Computed values

0.68-µm-thick AlInP2 layer doped at 1 × 10¹⁵ cm⁻³
functional: PBE phonon scattering with HSE06-matched bands in an energy-diffusion equation
electron drift velocity at breakdown: 0.598 10⁷ cm/s

Si: the Si(001) surface with 1 Cl, 1 F and 2 H added, structure 48c0c8
functional: PBEsol
energy relative to the starting structure: 0.03 eV

aluminum arsenite (R-3)
functional: r²SCAN+rVV10
calculated energy band gap: 4.2 eV

KLiIr4B4 (P4/mmm), (001) slab, another termination
functional: PBE
specific surface energy: 0.7 J/m^2

LiGaSnO4 (P4122), (100) slab
functional: r²SCAN+rVV10
ionization energy (IE) calculated with a semilocal XC functional: 6.39 eV
depth of the conduction band minimum below the vacuum level in semilocal DFT: 3.36 eV

TlSbO3 (P-31c)
functional: r²SCAN+rVV10
calculated energy gap of a single layer in vacuum: 3.47 eV

LiSi5BO12 (P1)
functional: r²SCAN
calculated energy band gap: 5.5 eV

Pd3PbH (Pm-3m), (110) slab
functional: r²SCAN+rVV10
specific surface energy: 1.1 J/m^2

Pd4PbGeAs2 (Imm2), (121) slab
functional: r²SCAN+rVV10
specific surface energy: 1.1 J/m^2

Pd2Ag3Au4 (C2/m), (001) slab
functional: PET-MAD, on a structure that it relaxed and DFT didn't
O adsorption energy from a machine-learned potential (structure relaxed with the same potential): 2.51 eV
E_ads(OOH) from MLIP relaxation: 4.23 eV
adsorption energy difference E_ads(O) − E_ads(OOH) from MLIP relaxations: -1.72 eV

GaHf11N12 (Amm2)
functional: r²SCAN
average volume per atom: 13 Å3/atom

RePt3B (P-3m1)
functional: r²SCAN
density: 19.40 g cm⁻³
energy relative to competing phases: 93 meV atom⁻¹
energy of cohesion: 6.32 eV atom⁻¹